crystal; space group; system; theory; remark; result; measured
Sr2TeSe2; I4/mmm, no. 139; P = 1 GPa; AM05; -; hole eff. mass (directional harmonic avg.) 0.506 m_e; -
Sr2UCdO6; Fm-3m, no. 225; -; hybrid DFT (HSE06); doubtful; hole eff. mass (directional harmonic avg.) 1.032 m_e; -
Pb3Cd3SSe5; P3m1, no. 156; -; DFT-PBEsol; -; hole eff. mass (directional harmonic avg.) 0.955 m_e; -
Al4ZrGeS10; Amm2; -; DFT-PBEsol; -; hole eff. mass (directional harmonic avg.) 0.514 m_e; -
Pb2CN2Cl2; C2/m, no. 12; -; HLE17; -; hole eff. mass (directional harmonic avg.) 0.735 m_e; -
herzenbergite (SnS); -; biaxially strained by -0.8% in the (001) plane; DFT (r2SCAN); -; "hole eff. mass (directional harmonic avg.) 0.612 m_e; ΔE vs. the undeformed cell 0.396 meV per atom; mean in-plane stress σ∥ (positive = tensile) -0.300 GPa"; unstrained SnS (orthorhombic, Pnma): hole mass 0.95 m_e (density-of-states)
C5H10N10O2; P-1, no. 2; -; r²SCAN+D3(BJ)-ATM; -; hole eff. mass (directional harmonic avg.) 4.338 m_e; -
MgNa2SnSe4; I-4, no. 82; fixed MgAg2SnSe4 cell; DFT (r2SCAN); doubtful; hole eff. mass (directional harmonic avg.) 0.719 m_e; -
RbTe; Pbam, no. 55; -; DFT (r2SCAN); -; hole eff. mass (directional harmonic avg.) 0.651 m_e; -
Sc2NbSbO8; Cmmm; on the lattice of Sc2BiSbO8; r²SCAN+rVV10; -; hole eff. mass (directional harmonic avg.) 1.951 m_e; -
CSe2; Pa-3, no. 205; P = 0.5 GPa; rVV10; -; hole eff. mass (directional harmonic avg.) 0.965 m_e; -
Cs4HClBr2; P2/m, no. 10; -; DFT (LDA); doubtful; hole eff. mass (directional harmonic avg.) 2.158 m_e; -
Mg6Te5Se; C2/m; -; DFT-PBEsol; doubtful; hole eff. mass (directional harmonic avg.) 0.554 m_e; -
SeO2; P212121; -; r²SCAN+D3(BJ); doubtful; hole eff. mass (directional harmonic avg.) 4.976 m_e; -
SnSi2O6; C222, no. 21; biaxially strained by -1.2% in the (001) plane; DFT (r2SCAN); -; "hole eff. mass (directional harmonic avg.) 1.891 m_e; ΔE vs. the undeformed cell 1.574 meV per atom; mean in-plane stress σ∥ (positive = tensile) -1.145 GPa"; -
C6H10N4O; P-1; -; HSE06+D3; doubtful; hole eff. mass (directional harmonic avg.) 5.252 m_e; -